Simulation summary

[ωB97X-D3(BJ)] saddle point for the gas-phase WOCl4 + CH3CH2OH → WO(CH3CH2O)Cl3 + HCl protonolysis reaction, singlet path: W-Cl distance (breaking bond) = 2.76 Å, Mayer bond order for the W-Cl bond being cleaved = 0.43, H-O distance (breaking bond) = 1.27 Å, Mayer bond order for the H-O bond being cleaved = 0.34, r_W–O (forming bond) = 1.99 Å, Mayer bond order of the forming W-O bond = 0.76